| Formula | Space group | System | Method | Calculated band gap [eV] |
|---|---|---|---|---|
| Pb2SnS2Te | I4mm | - | LAK | 1.13 |
| SnSiO4 | Cmmm | +1.5% biaxial strain in the (001) plane | GW (G₀W₀@PBE) | 3.85 |